crystal  symmetry  system  theory  remark  result
Hf2TiMo3N6  P1  neutral Hf vacancy (site 1 of 2), 36-atom cell, from the pure elements  MACE-MPA-0 (machine-learned potential)  -  formation enthalpy 3.17 eV
Y4Au3Al  No. 25  -  MS0  -  DOS near E_F (about ±0.4 eV) 0.788 states/eV per atom
Cs2SnCl3Br  I4mm  (100) surface, 11.0 Å film  HSE06  -  calculated min. direct gap 3.132 eV
LaMn2SiN (1 0 0)  No. 63  3.8 Å thin film  PBEsol  not the ground state  mean nearest-neighbor separation 2.017 Å; film thickness (nucleus to nucleus) 2.280 Å; closest atom–atom distance 1.775 Å
Au6Ag5Ge (0 0 1)  No. 71  18.3 Å thin film  r2SCAN+SOC  doubtful: it includes the strain energy of another functional's geometry  surface energy σ 1.07 J m-2
Zr8Ga4CN3  No. 164  neutral C interstitial (C_i), 48-atom simulation cell, with respect to the elemental phases  r²SCAN  -  formation enthalpy 1.79 eV
Heusler MnCo2Ge  -  substitutional Ti impurity at the Ge site (Ti_Ge), 1 of 8 replaced  PBEsol+DMFT  -  largest long-lived d-shell local moment in the paramagnetic state 3.467 Bohr magnetons; instantaneous d-shell moment (maximum over sites) 3.631 Bohr magnetons
LiSc2RuO6  No. 14  neutral vacancy on the Ru sublattice (V_Ru), supercell size: 40 atoms  r2SCAN+D3(BJ)  not the ground state  M_tot per cell 4 Bohr magnetons; maximum local spin moment 1.196 Bohr magnetons
Ca4SmB3O10  Cm  neutral O vacancy (site 6 of 6), 36-atom cell  PBEsol  -  M_tot per cell 10 Bohr magnetons; maximum local spin moment 5.037 Bohr magnetons
BaPt2  No. 227  substitutional Cu impurity at the Pt site (Cu_Pt), 1 of 16 replaced  LDA  -  DOS near E_F (about ±0.4 eV) 0.469 states/eV per atom
InGa4As2Sb3 (1 0 0)  No. 119  8.5 Å thin film  HISS  -  electron affinity 3.95 eV
Sc2InAlN4  No. 160  substitutional P impurity at the N site (P_N) (next to 3 Al and 3 In), 1 of 16 replaced  PBEsol  -  calculated widest band gap in the vicinity of the Fermi level 0.531 eV; calculated E_LUMO − E_HOMO 0.531 eV
CoNiCuAl2  No. 156  substitutional Au impurity at the Cu site (Au_Cu), 1 of 6 replaced  r²SCAN  -  substitution energy E_sub -0.32 eV
Ca3Pt3Ni2PdGe6  No. 22  -  HSE12  doubtful: it includes the strain energy of another functional's geometry  energy relative to the composition-weighted average of CaPtPdGe2 and CaPtNiGe2 in their I-4m2 forms -10.62 meV atom⁻¹
Mn3N2 (0001)  No. 167  9.1 Å thin film  PET-OMat-S (machine-learned potential)  -  surface energy σ 1.32 J m-2
PbFCl-type NdSF (1 0 0)  -  5.8 Å thin film  HSE12  -  electron affinity 3.02 eV